Simulation summary

## diamond-cubic Ge in Fd-3m, interstitial Mn, at the measured lattice, charge +1, spin 2, about C3v symmetry, nucleus: Ge with 4 Ge at 2.45 Å, 4.91 Å from the atom with the most spin
DD-PBE0 on HSE06 geometries results
remark: the isotropic part lacks core polarization
isotropic hyperfine coupling A_iso of the ⁷³Ge nucleus: 3.92 MHz
anisotropic ⁷³Ge hyperfine coupling constant b (A∥ = a + 2b): -0.08 MHz

## bimolecular oxidative-addition reaction between RhH(CO)₃(g) and SiHCl₃(g) producing RhH₂(SiCl₃)(CO)₃(g)
PBE0-D3(BJ)//ωB97X-D3(BJ) results
remark: the same calculation in ωB97M-V missed its lab check on activation energies
activation enthalpy at 298 K relative to the separated reactants on the singlet surface: -17.7 kJ/mol

## gaseous MoCp(NO), name: (cyclopentadienyl)(nitrosyl)molybdenum
G0W0@ωB97X-D3(BJ)//ωB97X-D3(BJ) results
remark: not checked against measurements; a ground state's spin is unsure; spin-contaminated
ionisation energy of occupied level 13, counted from the highest, degenerate levels grouped: 15.2 eV
ionisation energy of occupied level 14, counted from the highest, degenerate levels grouped: 17.9 eV
ionisation energy of occupied level 15, counted from the highest, degenerate levels grouped: 18.4 eV
ionisation energy of occupied level 16, counted from the highest, degenerate levels grouped: 19.9 eV
ionisation energy of occupied level 17, counted from the highest, degenerate levels grouped: 20.4 eV
ionisation energy of occupied level 18, counted from the highest, degenerate levels grouped: 22.9 eV

## zircon (ZrSiO₄), Al-for-Si substitution (AlSi), charge 0, spin 1/2, about Cs symmetry, nucleus: Zr with 8 O at 2.10 to 2.36 Å, 2.36 Å from the atom with the most spin
HSE results
remark: a lower, rearranged state exists
C_Q(⁹¹Zr): -22.0 MHz
asymmetry parameter of the electric-field-gradient (EFG) tensor: 0.10
spin density integrated over the atom's Voronoi cell: -0.010 electrons
site-projected net spin of s character (PAW sphere): -0.002 electrons
spin-up minus spin-down p occupation in the atom's PAW sphere: -0.001 electrons
d-projected spin magnetization within the atom's PAW sphere: -0.007 electrons

## SrTiO₃ (perovskite, 8 f.u. cell, 4 Ba in place of Sr), one quasi-random cell, (111) film at 0% biaxial strain, space group Cc, pseudocubic axes a ≤ b ≤ c, single domain at 0 K and fixed strain
DFT-LDA results
remark: the same calculation in r2SCAN+rVV10 missed its lab check; for one orientation of the dopants; seems to include a switch that may be irreversible; the cell is polar, so this may be a frozen ferroelectric's response; r2SCAN+rVV10 missed a lab check of how strain shifts anatase's soft mode; omits the quantum motion that keeps real SrTiO3 non-polar
change in out-of-plane polarization from 0 to 1 MV/cm, for the softer sign of the field: 35.26 μC cm⁻²
volumetric energy storage density (ESD) at 1 MV/cm across the film thickness in the softer bias polarity: 4.85 J/cm³

## Cu(001)/P4mm-PbTiO₃(001)/Cu(001) junction in short circuit, 16 cation planes thick, ending in TiO2 below and PbO above, fcc Cu strained to fit the film, abrupt single-domain model, polarized toward the top interface, planes counted from the interface that the polarization points away from
r2SCAN+rVV10 results
remark: not checked against measurements; the electrode is strained by up to 8.7%
out-of-plane polar shift between the cation and anion sublattices at cation layer 13: 0.31 angstrom
out-of-plane polar shift between the cation and anion sublattices at cation layer 14: 0.41 angstrom
out-of-plane polar shift between the cation and anion sublattices at cation layer 15: 0.31 angstrom
out-of-plane polar shift between the cation and anion sublattices at cation layer 16: 0.39 angstrom

## α-quartz GeO₂ in P3₁21, no. 152, N-for-O substitution (NO), net spin 1 μB at charge 0 and 0 μB at charge -1
HSE06 + one-dimensional multiphonon theory results
remark: other routes probably dominate; such values missed their lab check badly, and real capture can be far faster
σ_n (direct multiphonon, 300 K, q = 0): 3.7e-19 cm²
σ_n (direct multiphonon, 150 K, q = 0): 1.8e-19 cm²
σ_n (direct multiphonon, 450 K, q = 0): 7.3e-19 cm²
C_n (300 K, direct multiphonon capture, defect charge q = 0 before capture): 6.7e-12 cm³/s
apparent activation energy for thermally activated electron capture, from σ_n(T) near 300 K, capture at charge 0: 0.04 eV

## amorphous SiO₂ with 4.1 OH/nm², band of the Si-O stretch of OH bonded to Si (mixed with the motion of the slab's own bonds; the lower in wavenumber of 2 such; 4 modes per cell) at the reacting site before the step O-H* + SiMe3(OEt) → O-SiMe2(OEt)* + CH4, 1.5 nm² cell
GGA-PBEsol results
remark: such values missed their lab check in r2SCAN+rVV10; one small patch, and a learned potential made the glass
intensity-weighted ⟨ν̃_harm⟩: 944 cm⁻¹